monoclinic Sr$_{3}$Pt$_{4}$Ge$_{2}$ (space group C2/m), substitutional Ba impurity at the Sr site (Ba$_{Sr}$) (12-fold site), on 1 of 9 sublattice sites by r²SCAN -> substitution energy 0.10 eV
orthorhombic ZrSc$_{2}$Pt$_{3}$Zn$_{3}$ (space group Amm2) by PBEsol -> volume 16.9 Å³ per atom
orthorhombic LuVO$_{4}$ (space group Cmcm), substitutional Ti impurity at the vanadium site (Ti$_{V}$), on 1 of 6 sublattice sites by PBEsol -> net spin moment of the cell 0.948 μB, largest spin moment on one atom 0.177 μB
tetragonal BeCu$_{2}$Cl$_{4}$ (space group I-42m) by PBEsol -> elastic constant C33 51.40 GPa, elastic constant C44 20.32 GPa, Poisson's ratio (Hill average) 0.326, longitudinal speed of sound in a polycrystal 3.852 km/s, transverse speed of sound in a polycrystal 1.959 km/s, elastic Debye temperature 242.7 K